Relaxed structures from a DFT study of Al(CH3)2 adsorbed on Al-terminated γ-TiAl(110) precovered with 10.2 CH3 per nm²

They can include metastable forms and reference structures, such as a clean host or a free molecule. Learned potentials proposed many of the starting structures, and made any amorphous part.

A slab (Al49C16H48Ti36), relaxed in rev-vdW-DF2 with the first 48 atoms held:
149
Lattice="12.1905 0 0 -4.0635 11.2331 0 0 0 25" pbc="T T F"
Al 0 1.404 6
Al 4.064 1.404 6
Al 8.127 1.404 6
Al 0 4.212 6
Al 4.064 4.212 6
Al 8.127 4.212 6
Al 0 7.021 6
Al 4.064 7.021 6
Al 8.127 7.021 6
Al 0 9.829 6
Al 4.064 9.829 6
Al 8.127 9.829 6
Ti 2.032 0 7.404
Ti 6.095 0 7.404
Ti 10.159 0 7.404
Ti 2.032 2.808 7.404
Ti 6.095 2.808 7.404
Ti 10.159 2.808 7.404
Ti -2.032 5.617 7.404
Ti 2.032 5.617 7.404
Ti 6.095 5.617 7.404
Ti -2.032 8.425 7.404
Ti 2.032 8.425 7.404
Ti 6.095 8.425 7.404
Al 0 1.404 8.808
Al 4.064 1.404 8.808
Al 8.127 1.404 8.808
Al 0 4.212 8.808
Al 4.064 4.212 8.808
Al 8.127 4.212 8.808
Al 0 7.021 8.808
Al 4.064 7.021 8.808
Al 8.127 7.021 8.808
Al 0 9.829 8.808
Al 4.064 9.829 8.808
Al 8.127 9.829 8.808
Ti 2.032 0 10.212
Ti 6.095 0 10.212
Ti 10.159 0 10.212
Ti 2.032 2.808 10.212
Ti 6.095 2.808 10.212
Ti 10.159 2.808 10.212
Ti -2.032 5.617 10.212
Ti 2.032 5.617 10.212
Ti 6.095 5.617 10.212
Ti -2.032 8.425 10.212
Ti 2.032 8.425 10.212
Ti 6.095 8.425 10.212
Al 4.11 1.399 11.641
Al 8.108 1.411 11.595
Al 4.081 4.213 11.614
Al 8.121 4.241 11.613
Al -0.003 6.975 11.639
Al 4.037 7.021 11.63
Al 8.138 7.047 11.585
Al 0.009 9.83 11.609
Al 4.026 9.809 11.618
Al 0.014 1.414 11.713
Al -0.015 4.211 11.695
Al 8.152 9.826 11.697
Ti 10.088 0.01 12.905
Ti 10.062 2.841 12.949
Ti 6.097 5.616 12.921
Ti 6.128 0.025 13.045
Ti 2.151 2.809 12.974
Ti 6.149 2.77 13.048
Ti 2.057 5.605 13.006
Ti 1.961 8.434 12.965
Ti 6.042 8.425 12.955
Ti -1.921 11.206 12.998
Ti -1.911 8.396 13.124
Ti 10.091 5.659 13.196
Al 7.989 7.114 14.184
Al -0.406 1.381 14.515
Al 4.19 4.227 14.545
Al 0.091 7.026 14.508
Al 4.138 9.849 14.48
Al 7.939 4.324 14.628
H 1.065 4.931 14.597
H 3.054 6.319 14.59
Al 8.451 1.431 14.716
H 1.23 3.182 14.736
C 1.873 4.114 14.738
H 2.78 8.088 14.739
Al 0.138 9.813 14.651
H -2.785 10.776 14.732
C 2.226 7.098 14.774
H -2.711 8.952 14.845
C -2.05 9.905 14.832
H 5.614 0.444 14.877
Al 3.38 1.418 14.887
C 6.26 1.411 14.859
H 5.574 2.346 14.865
Al 6.931 9.821 15.029
Al 5.419 7.234 15.192
Al 10.644 3.891 15.286
H 2.13 4.228 15.801
Al -2.037 6.531 15.767
H 6.511 1.423 15.934
H 2.098 6.995 15.859
H -1.82 9.968 15.908
C 0.316 1.381 16.388
C 4.449 4.276 16.532
C 3.725 9.793 16.456
H 0.996 0.545 16.57
H 0.855 2.299 16.645
C 7.708 4.324 16.639
C 0.54 9.795 16.633
C 8.791 1.387 16.707
H 0.71 5.8 16.656
C 0.006 6.643 16.664
H 2.982 10.564 16.674
H 5.252 4.958 16.79
H 3.31 8.834 16.784
H 1.338 9.078 16.848
H 9.613 0.692 16.912
C 3.441 1.384 16.886
H 4.779 3.294 16.886
H 7.046 3.504 16.95
H 7.212 5.268 16.899
H 0.516 7.544 17.012
C 7.353 9.812 16.975
H 0.916 10.757 16.994
H 11.68 1.28 17.099
H 9.086 2.365 17.086
H 3.568 4.561 17.131
H 4.608 10.001 17.071
C 5.168 7.181 17.174
H 8.422 9.946 17.182
H 2.95 0.482 17.273
H 7.936 1.065 17.319
H 4.45 1.416 17.319
H 2.889 2.25 17.275
C -1.118 3.902 17.262
H 8.606 4.267 17.263
H 8.142 7.26 17.324
H -0.327 9.532 17.262
H -0.042 4.029 17.441
H 4.178 6.782 17.44
C 9.229 7.152 17.403
H 7.05 8.872 17.443
H -0.675 6.405 17.492
H 6.823 10.623 17.492
H 5.239 8.185 17.598
H 10.786 2.941 17.702
H 5.914 6.554 17.684
H -2.549 8.119 17.734
H -1.638 4.677 17.841
H 9.416 6.424 18.211

A slab (Al49C16H48Ti36), relaxed in rev-vdW-DF2 with the first 48 atoms held:
149
Lattice="12.1905 0 0 -4.0635 11.2331 0 0 0 25" pbc="T T F"
Al 0 1.404 6
Al 4.064 1.404 6
Al 8.127 1.404 6
Al 0 4.212 6
Al 4.064 4.212 6
Al 8.127 4.212 6
Al 0 7.021 6
Al 4.064 7.021 6
Al 8.127 7.021 6
Al 0 9.829 6
Al 4.064 9.829 6
Al 8.127 9.829 6
Ti 2.032 0 7.404
Ti 6.095 0 7.404
Ti 10.159 0 7.404
Ti 2.032 2.808 7.404
Ti 6.095 2.808 7.404
Ti 10.159 2.808 7.404
Ti -2.032 5.617 7.404
Ti 2.032 5.617 7.404
Ti 6.095 5.617 7.404
Ti -2.032 8.425 7.404
Ti 2.032 8.425 7.404
Ti 6.095 8.425 7.404
Al 0 1.404 8.808
Al 4.064 1.404 8.808
Al 8.127 1.404 8.808
Al 0 4.212 8.808
Al 4.064 4.212 8.808
Al 8.127 4.212 8.808
Al 0 7.021 8.808
Al 4.064 7.021 8.808
Al 8.127 7.021 8.808
Al 0 9.829 8.808
Al 4.064 9.829 8.808
Al 8.127 9.829 8.808
Ti 2.032 0 10.212
Ti 6.095 0 10.212
Ti 10.159 0 10.212
Ti 2.032 2.808 10.212
Ti 6.095 2.808 10.212
Ti 10.159 2.808 10.212
Ti -2.032 5.617 10.212
Ti 2.032 5.617 10.212
Ti 6.095 5.617 10.212
Ti -2.032 8.425 10.212
Ti 2.032 8.425 10.212
Ti 6.095 8.425 10.212
Al -0.036 1.449 11.557
Al 8.144 1.392 11.644
Al 8.126 4.197 11.602
Al 4.096 7.015 11.552
Al 8.095 7.035 11.588
Al 4.097 9.805 11.627
Al 8.107 9.859 11.582
Al 4.074 1.375 11.679
Al -0.031 4.248 11.713
Al 4.082 4.208 11.669
Al -0.018 7.03 11.671
Al 0.015 9.836 11.711
Ti 1.93 0.015 12.959
Ti 10.187 0.012 13.049
Ti 2.042 2.843 12.962
Ti 6.153 2.801 12.994
Ti 6.169 5.614 13.004
Ti 9.986 5.646 13.001
Ti -2.16 8.474 12.985
Ti 6.186 8.46 13.029
Ti 2.142 11.184 13.028
Ti 10.08 2.826 13.134
Ti 2.045 5.667 13.072
Ti 2.066 8.41 13.087
Al 0.133 1.494 14.147
Al 4.111 7.028 14.095
Al -0.14 7.096 14.391
Al 3.969 4.247 14.54
H 4.926 0.538 14.551
H 5.11 2.33 14.612
H -1.186 8.99 14.602
Al 4.184 9.777 14.564
H -1.153 10.8 14.615
H -1.201 3.604 14.748
Al 7.923 4.178 14.686
C -1.885 9.906 14.719
Al 8.126 9.934 14.681
C 5.695 1.349 14.758
Al 7.778 1.307 14.816
C 10.127 4.344 14.846
H -1.508 5.346 14.807
Al 8.697 7.127 14.845
H 6.613 6.082 14.903
C 5.939 7.014 14.931
C 10.518 1.351 14.995
H 9.727 2.158 15.031
Al 1.075 4.172 15.042
H 6.549 7.988 14.968
H 10.003 0.343 15.074
Al 2.613 1.78 15.204
Al 1.56 9.536 15.321
Al 2.038 6.741 15.609
H -2.03 9.899 15.81
H 5.786 1.346 15.858
H 9.918 4.282 15.926
H 10.904 1.454 16.025
H 5.616 6.966 15.986
C -0.433 7.152 16.447
C 4.247 4.081 16.539
C 4.337 9.425 16.57
C 7.483 4.297 16.656
H -1.174 6.376 16.678
H -0.905 8.124 16.651
C 7.836 10.173 16.68
C 8.205 1.323 16.794
H 4.786 3.167 16.826
C 8.6 7.152 16.845
H 4.386 8.352 16.788
H 6.829 3.462 16.928
C 0.395 3.877 16.919
H 4.857 4.922 16.895
H 6.939 5.215 16.904
H 5.289 9.86 16.9
H 7.373 11.13 16.961
H 8.824 0.475 17.097
C 2.683 1.265 17.112
H 8.738 2.232 17.101
H -0.043 2.876 17.064
H 3.312 4.097 17.115
H 7.184 9.387 17.082
C 0.997 10.103 17.13
H -0.357 4.615 17.229
H 0.339 7.047 17.221
H 7.582 7.255 17.247
H 9.186 7.999 17.22
H 3.56 9.846 17.223
H -0.092 10.206 17.216
H 2.247 0.275 17.305
H 8.353 4.253 17.33
H 9.03 6.242 17.282
H -3.419 10.111 17.258
H 7.285 1.281 17.4
H 1.449 11.058 17.439
H 3.7 1.273 17.526
C 2.617 6.716 17.521
H 1.23 3.957 17.633
H 3.691 6.521 17.638
H 2.094 1.992 17.688
H 1.306 9.346 17.865
H 2.398 7.665 18.029
H 2.082 5.918 18.058

A slab (Al48C14H42Ti36), relaxed in rev-vdW-DF2 with the first 48 atoms held:
140
Lattice="12.1905 0 0 -4.0635 11.2331 0 0 0 25" pbc="T T F"
Al 0 1.404 6
Al 4.064 1.404 6
Al 8.127 1.404 6
Al 0 4.212 6
Al 4.064 4.212 6
Al 8.127 4.212 6
Al 0 7.021 6
Al 4.064 7.021 6
Al 8.127 7.021 6
Al 0 9.829 6
Al 4.064 9.829 6
Al 8.127 9.829 6
Ti 2.032 0 7.404
Ti 6.095 0 7.404
Ti 10.159 0 7.404
Ti 2.032 2.808 7.404
Ti 6.095 2.808 7.404
Ti 10.159 2.808 7.404
Ti -2.032 5.617 7.404
Ti 2.032 5.617 7.404
Ti 6.095 5.617 7.404
Ti -2.032 8.425 7.404
Ti 2.032 8.425 7.404
Ti 6.095 8.425 7.404
Al 0 1.404 8.808
Al 4.064 1.404 8.808
Al 8.127 1.404 8.808
Al 0 4.212 8.808
Al 4.064 4.212 8.808
Al 8.127 4.212 8.808
Al 0 7.021 8.808
Al 4.064 7.021 8.808
Al 8.127 7.021 8.808
Al 0 9.829 8.808
Al 4.064 9.829 8.808
Al 8.127 9.829 8.808
Ti 2.032 0 10.212
Ti 6.095 0 10.212
Ti 10.159 0 10.212
Ti 2.032 2.808 10.212
Ti 6.095 2.808 10.212
Ti 10.159 2.808 10.212
Ti -2.032 5.617 10.212
Ti 2.032 5.617 10.212
Ti 6.095 5.617 10.212
Ti -2.032 8.425 10.212
Ti 2.032 8.425 10.212
Ti 6.095 8.425 10.212
Al -0.037 1.428 11.582
Al 4.092 4.185 11.641
Al 8.122 4.213 11.647
Al -0.011 7.026 11.591
Al 4.105 7.02 11.56
Al 8.102 7.029 11.65
Al 4.095 9.835 11.613
Al 8.109 9.835 11.627
Al 4.073 1.379 11.681
Al 8.138 1.402 11.661
Al -0.039 4.211 11.678
Al 0 9.856 11.681
Ti 2.055 5.628 12.901
Ti 2.057 8.444 12.906
Ti 2.05 2.837 12.998
Ti 6.125 2.794 13.043
Ti 6.087 5.628 13.039
Ti 10.085 5.646 13.03
Ti -2.072 8.447 13.028
Ti 6.094 8.448 13.05
Ti -2.099 11.228 12.995
Ti 2.105 11.202 13.047
Ti 6.09 11.227 13.088
Ti 10.091 2.813 13.178
Al 0.143 1.486 14.182
Al 0.158 6.999 14.209
Al 3.9 7.026 14.2
H 4.936 0.516 14.63
Al 3.945 4.276 14.57
Al 4.072 9.751 14.603
H 5.119 2.32 14.72
Al 7.917 4.187 14.703
Al 8.114 9.878 14.652
H -1.166 10.778 14.706
C 5.699 1.331 14.833
Al 7.783 1.292 14.848
H -1.202 3.593 14.799
H -1.228 8.948 14.781
C -1.895 9.885 14.793
C 10.125 4.332 14.887
H -1.515 5.34 14.892
H 6.487 6.101 14.946
C 5.825 7.041 14.944
Al 8.778 7.096 14.867
Al 1.052 4.316 15
H 6.474 7.989 14.975
H 10.021 0.318 15.119
C 10.544 1.323 15.068
H 9.763 2.127 15.137
Al 1.376 9.278 15.223
Al 2.61 1.834 15.258
H 5.816 1.301 15.93
H -2.14 9.931 15.868
H 9.895 4.254 15.962
H 5.495 7.026 15.999
H 10.957 1.375 16.093
C 4.104 4.476 16.59
C 4.038 9.18 16.592
C 7.779 10.196 16.63
C 7.46 4.307 16.674
C 8.2 1.218 16.831
H 4.858 5.234 16.843
C 9.007 7.062 16.847
H 3.606 8.177 16.772
H 6.71 10.334 16.846
H 6.721 3.529 16.912
C 0.404 4.323 16.901
H 7.002 5.27 16.937
H 5.085 9.128 16.935
H 3.155 4.808 17.037
H -3.893 11.109 16.972
H 8.845 0.37 17.091
H -0.196 3.431 17.149
H 4.407 3.557 17.114
H -0.21 5.21 17.126
H -2.487 7.88 17.1
C 0.805 9.569 17.093
C 2.8 1.32 17.158
H 8.7 2.124 17.198
H 9.483 6.121 17.162
H -0.287 9.518 17.213
H 8.131 9.378 17.272
H 3.517 9.87 17.267
H 2.396 0.323 17.384
H 7.275 1.109 17.424
H 8.312 4.168 17.358
H 3.849 1.332 17.491
H 8.101 7.192 17.455
H 1.146 10.53 17.509
H 1.258 4.335 17.596
H 1.244 8.769 17.711
H 2.256 2.05 17.78
